DFT results

[r2SCAN meta-GGA] Ta2N (space group P-31m), lithium-for-tantalum substitution: Li Bader charge = 0.87 e, μ(Li) = 0.0 Bohr magnetons, defect relaxation volume = -2.6 Å3, shortest lithium-nitrogen distance = 2.15 Å